Calculated properties

Q: What does SCAN give for W2SSe3 in P-3m1 (P-3m1 order with 5% unlike pairs) (remark: doubtful: it includes the strain energy of another functional's geometry)?
A: The relative energy vs. the P3̄m1 ordering with 20% heteroatomic pairs is 0.099 meV atom⁻¹.

Q: What does PET-MAD-S 1.6 (machine-learned potential) give for Mo₂SeTe₃ in P3m1, #156 (P3m1 order with 20% unlike pairs) (remark: doubtful: it includes the strain energy of another functional's geometry)?
A: The relative energy vs. the P3̄m1 ordering with 20% heteroatomic pairs is 0.966 meV atom⁻¹.

Task: estimate the DFT-LDA result for W₂Se₃Te in P3̄m1, #164 (P-3m1 order with 5% unlike pairs) (remark: doubtful: it includes the strain energy of another functional's geometry).
Answer: relative energy vs. the P3̄m1 ordering with 20% heteroatomic pairs 0.348 meV atom⁻¹